Calculated properties

DFT-r2SCAN gives Au3SiBi (space group Imma) a volume-normalized absorption cross section of a small nanosphere in water (400–700 nm) of 14 μm²/μm³ and a volume-normalized absorption cross section of a small nanosphere in water (700–1350 nm) of 4.2 μm²/μm³.
DFT-r2SCAN gives La3RhGa3Si2 (space group P-62m) a volume-normalized absorption cross section of a small nanosphere in water (400–700 nm) of 11 μm²/μm³ and a volume-normalized absorption cross section of a small nanosphere in water (700–1350 nm) of 3.5 μm²/μm³.